*CH2NH2 → *CHNH2 + *H on the Al/Ni-terminated NiAl(110) facet | rev-vdW-DF2 | r(C···H) of the scissile bond in the transition structure 1.76 Å | rigid-slab imaginary frequency at the first-order saddle point, given as a positive number 762 cm^-1 | net adsorbate charge at the transition state from Bader analysis -1.03 e | ZPE correction to the forward barrier -0.14 eV
loss of one H atom from adsorbed CHCHCHCCHCO to the Ir(111) surface, leaving CCHCHCCHCO* and H* | rev-vdW-DF2 | r(C···H) of the scissile bond in the transition structure 1.50 Å | rigid-slab imaginary frequency at the first-order saddle point, given as a positive number 859 cm^-1 | net adsorbate charge at the transition state from Bader analysis -0.69 e | ZPE correction to the forward barrier -0.15 eV
splitting of chemisorbed C2H5 into adsorbed C2H4 and a hydrogen adatom on Al-terminated θ-CuAl2(001) | rev-vdW-DF2 | r(C···H) of the scissile bond in the transition structure 1.98 Å | rigid-slab imaginary frequency at the first-order saddle point, given as a positive number 230 cm^-1 | net adsorbate charge at the transition state from Bader analysis -0.84 e | ZPE correction to the forward barrier -0.16 eV
cyclo[C(C(CH2)2)CHCHC(CH3)CHCH](ads) + O(ads) → cyclo[C(C(CH2)2)CCHC(CH3)CHCH](ads) + OH(ads) on Ru(10-15) | rev-vdW-DF2 | r(C···H) of the scissile bond in the transition structure 1.74 Å | H-O bond length in the transition state (forming bond) 1.06 Å | rigid-slab imaginary frequency at the first-order saddle point, given as a positive number 172 cm^-1 | net adsorbate charge at the transition state from Bader analysis -1.44 e | ZPE correction to the forward barrier -0.05 eV
splitting of chemisorbed CH3CH2CH2CH into adsorbed CH3CH2CH2C and a hydrogen adatom on Si-terminated Mo3Si(110) | rev-vdW-DF2 | r(C···H) of the scissile bond in the transition structure 1.78 Å | rigid-slab imaginary frequency at the first-order saddle point, given as a positive number 541 cm^-1 | net adsorbate charge at the transition state from Bader analysis -1.21 e | ZPE correction to the forward barrier -0.14 eV
dissociation of adsorbed HCHO into adsorbed HCO and an adsorbed H atom on Ni-terminated δ-Ni2Si(100) (axes b < a < c) | rev-vdW-DF2 | r(C···H) of the scissile bond in the transition structure 1.51 Å | rigid-slab imaginary frequency at the first-order saddle point, given as a positive number 713 cm^-1 | net adsorbate charge at the transition state from Bader analysis -0.38 e | ZPE correction to the forward barrier -0.13 eV
*CH3N → *CH2N + *H on the Al/Ir-terminated IrAl(110) facet | rev-vdW-DF2 | r(C···H) of the scissile bond in the transition structure 1.40 Å | rigid-slab imaginary frequency at the first-order saddle point, given as a positive number 564 cm^-1 | net adsorbate charge at the transition state from Bader analysis -1.07 e | ZPE correction to the forward barrier -0.14 eV
cyclo[CCHCHCHCHCH]* → cyclo[CCCHCHCHCH]* + H* on Mo(321) | rev-vdW-DF2 | r(C···H) of the scissile bond in the transition structure 1.59 Å | rigid-slab imaginary frequency at the first-order saddle point, given as a positive number 1012 cm^-1 | net adsorbate charge at the transition state from Bader analysis -1.68 e | ZPE correction to the forward barrier -0.15 eV
decomposition of CHNH* into CNH* and H* over the Mo/Si-terminated (110) facet of MoSi2 in its tetragonal phase | rev-vdW-DF2 (remark: a much lower path may exist) | r(C···H) of the scissile bond in the transition structure 1.53 Å | rigid-slab imaginary frequency at the first-order saddle point, given as a positive number 550 cm^-1 | net adsorbate charge at the transition state from Bader analysis -0.43 e | ZPE correction to the forward barrier -0.22 eV
hydrogen transfer from adsorbed (CH3)3CN to the N-terminated ε-TaN(10-11) surface to form adsorbed CH3C(CH2)(CH3)N | rev-vdW-DF2 | r(C···H) of the scissile bond in the transition structure 1.50 Å | rigid-slab imaginary frequency at the first-order saddle point, given as a positive number 1134 cm^-1 | net adsorbate charge at the transition state from Bader analysis -1.05 e | ZPE correction to the forward barrier -0.13 eV
loss of one H atom from adsorbed CH3C(CH)CH3 to the Ni(111) surface, leaving CH3C(C)CH3* and H* | rev-vdW-DF2 | r(C···H) of the scissile bond in the transition structure 1.66 Å | rigid-slab imaginary frequency at the first-order saddle point, given as a positive number 739 cm^-1 | net adsorbate charge at the transition state from Bader analysis -0.36 e | ZPE correction to the forward barrier -0.10 eV
loss of one H atom from adsorbed CH2CNHCH to the Rh(111) surface, leaving CH2CNHC* and H* | rev-vdW-DF2 | r(C···H) of the scissile bond in the transition structure 1.56 Å | rigid-slab imaginary frequency at the first-order saddle point, given as a positive number 836 cm^-1 | net adsorbate charge at the transition state from Bader analysis -0.38 e | ZPE correction to the forward barrier -0.17 eV
reaction CH* → C* + H* on Ni/Si-terminated NiSi(010) (axes b < a < c) | rev-vdW-DF2 | r(C···H) of the scissile bond in the transition structure 1.78 Å | rigid-slab imaginary frequency at the first-order saddle point, given as a positive number 884 cm^-1 | net adsorbate charge at the transition state from Bader analysis -1.84 e | ZPE correction to the forward barrier -0.12 eV
reaction acac* → CH3C(O)CHC(CH2)O* + H* on Si-terminated IrSi(011) (axes b < a < c), acac: acetylacetonate | rev-vdW-DF2 | r(C···H) of the scissile bond in the transition structure 1.42 Å | rigid-slab imaginary frequency at the first-order saddle point, given as a positive number 581 cm^-1 | net adsorbate charge at the transition state from Bader analysis -1.27 e | ZPE correction to the forward barrier -0.15 eV
the reaction Rh(Cp)* → Rh(cyclo[CCHCHCHCH])* + H* on Si-terminated MnP-type RhSi(011) (axes b < a < c) | rev-vdW-DF2 (remark: the barrier may be too low, as DFT didn't follow the whole path) | r(C···H) of the scissile bond in the transition structure 1.75 Å | rigid-slab imaginary frequency at the first-order saddle point, given as a positive number 556 cm^-1 | net adsorbate charge at the transition state from Bader analysis -0.42 e | ZPE correction to the forward barrier -0.17 eV
loss of one H atom from adsorbed CH3C(CH)CH2 to the W(110) surface, leaving CH3C(CH)CH* and H* | rev-vdW-DF2 | r(C···H) of the scissile bond in the transition structure 1.63 Å | rigid-slab imaginary frequency at the first-order saddle point, given as a positive number 893 cm^-1 | net adsorbate charge at the transition state from Bader analysis -1.38 e | ZPE correction to the forward barrier -0.15 eV
*CH3N(CH2)CH3 → *CH3N(CH2)CH2 + *H on the Al/Sc-terminated Al3Sc(111) facet | rev-vdW-DF2 | r(C···H) of the scissile bond in the transition structure 1.76 Å | rigid-slab imaginary frequency at the first-order saddle point, given as a positive number 854 cm^-1 | net adsorbate charge at the transition state from Bader analysis -1.45 e | ZPE correction to the forward barrier -0.20 eV
loss of one H atom from adsorbed CCCHO to the Cu(111) surface, leaving CCCO* and H* | rev-vdW-DF2 | r(C···H) of the scissile bond in the transition structure 1.69 Å | rigid-slab imaginary frequency at the first-order saddle point, given as a positive number 761 cm^-1 | net adsorbate charge at the transition state from Bader analysis -0.71 e | ZPE correction to the forward barrier -0.18 eV
splitting of chemisorbed C2H4 into adsorbed CH2CH and a hydrogen adatom on Al-terminated RuAl(100) | rev-vdW-DF2 | r(C···H) of the scissile bond in the transition structure 1.49 Å | rigid-slab imaginary frequency at the first-order saddle point, given as a positive number 663 cm^-1 | net adsorbate charge at the transition state from Bader analysis -1.45 e | ZPE correction to the forward barrier -0.15 eV
*CH3C(CH3)CH3 → *CH3C(CH2)CH3 + *H on the N/Ti-terminated TiN(100) facet | rev-vdW-DF2 (remark: a much lower path may exist) | r(C···H) of the scissile bond in the transition structure 1.58 Å | rigid-slab imaginary frequency at the first-order saddle point, given as a positive number 733 cm^-1 | net adsorbate charge at the transition state from Bader analysis -0.39 e | ZPE correction to the forward barrier -0.20 eV
splitting of chemisorbed Ni(CH2CHCH2)2 into adsorbed Ni(CH2CHCH2)(CH2CCH2) and a hydrogen adatom on Si-terminated NiSi2(111) | rev-vdW-DF2 (remark: the barrier may be too low, as DFT didn't follow the whole path) | r(C···H) of the scissile bond in the transition structure 1.76 Å | rigid-slab imaginary frequency at the first-order saddle point, given as a positive number 784 cm^-1 | net adsorbate charge at the transition state from Bader analysis -1.35 e | ZPE correction to the forward barrier -0.17 eV
CH2N_ads → HCN_ads + H_ads on silicon-terminated tetragonal WSi2(112) | rev-vdW-DF2 (remark: the barrier may be too low, as DFT didn't follow the whole path) | r(C···H) of the scissile bond in the transition structure 1.64 Å | rigid-slab imaginary frequency at the first-order saddle point, given as a positive number 696 cm^-1 | net adsorbate charge at the transition state from Bader analysis -2.01 e | ZPE correction to the forward barrier -0.19 eV
CH3CH2CHC* dissociation into CH3CHCHC* and H* on the Si-terminated C49-TiSi2(021) surface (a < c < b) | rev-vdW-DF2 | r(C···H) of the scissile bond in the transition structure 1.59 Å | rigid-slab imaginary frequency at the first-order saddle point, given as a positive number 852 cm^-1 | net adsorbate charge at the transition state from Bader analysis -1.86 e | ZPE correction to the forward barrier -0.17 eV
loss of one H atom from adsorbed CH3C(CH3)OH to the Co(0001) surface, leaving CH3C(CH2)OH* and H* | rev-vdW-DF2 | r(C···H) of the scissile bond in the transition structure 1.42 Å | rigid-slab imaginary frequency at the first-order saddle point, given as a positive number 721 cm^-1 | net adsorbate charge at the transition state from Bader analysis -0.23 e | ZPE correction to the forward barrier -0.13 eV
the reaction CH3C(CH2)N* → CH3C(CH)N* + H* on Co/Si-terminated CoSi(100) | rev-vdW-DF2 | r(C···H) of the scissile bond in the transition structure 1.69 Å | rigid-slab imaginary frequency at the first-order saddle point, given as a positive number 651 cm^-1 | net adsorbate charge at the transition state from Bader analysis -1.57 e | ZPE correction to the forward barrier -0.11 eV
the reaction Rh(C2H5)(CO)2* → Rh(C2H4)(CO)2* + H* on Al/Rh-terminated RhAl(110) | rev-vdW-DF2 (remark: the barrier may be too low, as DFT didn't follow the whole path) | r(C···H) of the scissile bond in the transition structure 1.61 Å | rigid-slab imaginary frequency at the first-order saddle point, given as a positive number 751 cm^-1 | net adsorbate charge at the transition state from Bader analysis -0.83 e | ZPE correction to the forward barrier -0.12 eV
*CH3CHCH → *CH2CHCH + *H on the Hf/N-terminated HfN(100) facet | rev-vdW-DF2 | r(C···H) of the scissile bond in the transition structure 1.65 Å | rigid-slab imaginary frequency at the first-order saddle point, given as a positive number 800 cm^-1 | net adsorbate charge at the transition state from Bader analysis -1.30 e | ZPE correction to the forward barrier -0.15 eV
the reaction C2H2* → CHC* + H* on Pt(111) | rev-vdW-DF2 | r(C···H) of the scissile bond in the transition structure 1.58 Å | rigid-slab imaginary frequency at the first-order saddle point, given as a positive number 926 cm^-1 | net adsorbate charge at the transition state from Bader analysis -0.18 e | ZPE correction to the forward barrier -0.17 eV